{"formula": "monoclinic Li3DyHo2Te6", "sg": "No. 12", "xc": "r²SCAN+rVV10", "electron m* (∥ a) [m₀]": 0.36, "electron effective mass along the b axis [m₀]": 0.36, "effective electron mass along c* [m₀]": 0.49}
{"formula": "Ba2SmInTe5", "sg": "Cmc21", "xc": "r²SCAN+rVV10", "electron m* (∥ a) [m₀]": 0.15, "m_e*[001] [m₀]": 0.26, "electron effective mass along the b axis [m₀]": 1.0}
{"formula": "YCu2ScTe4", "sg": "P2/m", "xc": "r²SCAN+rVV10", "electron effective mass along an axis tilted 16 degrees from [10−1] [m₀]": 0.22, "electron effective mass along an axis tilted 11 degrees from [101] [m₀]": 0.49, "electron effective mass along the b axis [m₀]": 0.68}
{"formula": "tetragonal Cs3CdH5", "sg": "No. 140", "xc": "r²SCAN", "effective mass of electrons in the (001) plane [m₀]": 1.1, "m_e*[001] [m₀]": 0.57}